First-principles data

PET-MAD-S 1.6+D3(BJ) (machine-learned potential) gives Al2PAs (R3m) a bulk modulus B0 of 75 GPa. PET-OMat-S (machine-learned potential) gives Mn2La4Ca2ON (I4/mmm) a bulk modulus B0 of 53 GPa. vdW-DF-cx predicts that ZnCsAs (P63/mmc) has a bulk modulus B0 of 34 GPa. GGA-PBEsol gives PdPtLa2 (Fm-3m) a bulk modulus B0 of 88 GPa. HSE predicts that ordered HgS0.2Se0.8 (I4/mmm) has a bulk modulus B0 of 65 GPa. GGA-PBEsol predicts that Pd4Zr3Sb4 (I-42m) has a bulk modulus B0 of 115 GPa. GGA-PBEsol gives Y3RuNi2 (P4/mmm) a bulk modulus B0 of 102 GPa. rVV10 predicts that Fe3CoS4 (I-42m) has a bulk modulus B0 of 54 GPa. HSE predicts that RbCsTe (F-43m) has a bulk modulus B0 of 11 GPa. SevenNet-l3i5 (machine-learned potential) gives K6F4BrCl (C2/m) a bulk modulus B0 of 19 GPa. GGA-PBEsol predicts that IrAuO2 (P63/mmc) has a bulk modulus B0 of 199 GPa. GGA-PBEsol gives ordered Hf0.75Zr0.25O2 (P1) a bulk modulus B0 of 193 GPa.